First-principles data

According to HSE06, tetragonal KLaZrO$_4$ [P4/nmm] has a calculated minimum direct band gap of 5.13 eV.
According to r²SCAN, orthorhombic ScAsSe [Pnma] has a formation energy of -1.36 eV/atom.
According to HSE06, In2TeS4 [I4/m] has a calculated band gap of 2.40 eV.
According to r²SCAN, orthorhombic Ru$_3$Al$_2$Ge [Cmmm] has a formation energy of -0.60 eV/atom.
At the r²SCAN level, orthorhombic YIrGa [Pnma] shows an elongation of the Wulff shape of 1.03, a flatness of the minimum-surface-energy crystal shape of 1.13, a relative area of the most exposed facet family in the Wulff construction of 24 %, a surface energy weighted by Wulff facet area fractions of 1.40 J m-2, an energy of formation for a particle 5 nanometres in size of -0.736 eV/atom and a Wulff shape sphericity Ψ of 0.96.
According to r²SCAN, the (12-31) surface of Ca2Pd12Ge7 [P-6] has an E$_{surf}$ of 1.10 J m-2.
According to G0W0@r2SCAN (with r2SCAN's spin-orbit coupling added), monoclinic K$_3$GaSe$_3$ [P2$_1$/c] has a minimum vertical band gap from one-shot GW with spin-orbit coupling of 4.07 eV and a calculated minimum direct gap minus fundamental gap from G0W0 with spin-orbit coupling of 0.07 eV.
At the r²SCAN level, alpha-calcium zinc phosphate shows a shear modulus of 32 GPa and a Young's modulus of elasticity of 83 GPa.
According to r2SCAN+rVV10, orthorhombic Hg$_7$Cd$_{24}$PdTe$_{32}$ [Cmm2] has a formation energy of -0.41 eV/atom.
According to r2SCAN+rVV10, monoclinic Sc$_3$SiSe$_2$ [C2/c] has a formation energy of -1.57 eV/atom.
According to r²SCAN, the (111) surface of Mn4N3 [P4/mmm] has an E$_{surf}$ of 1.31 J m-2.
At the r²SCAN level, monoclinic lithium zirconium oxide [C2/m] shows a bulk modulus of 98 GPa.